Simulation summary

## In1 N1 Sc2 Y1 (P4/mmm, no. 123)
HSE results
compression modulus: 105 GPa